AgVF6 (C2/m) by r²SCAN shifted to the HSE06 gap -> calculated onset above band gap 0.02 eV, onset of direct absorption at 10 per μm 2.33 eV, direct absorption at 589 nm 0.00 per μm, efficiency of an ideal solar cell 0.5 μm thick by direct absorption 17.0 %
NiSnTeO6 (P-31c) by r²SCAN+U shifted to the HSE06 gap -> calculated onset above band gap 0.65 eV, onset of direct absorption at 10 per μm 4.38 eV, direct absorption at 589 nm 0.00 per μm, efficiency of an ideal solar cell 0.5 μm thick by direct absorption 5.5 %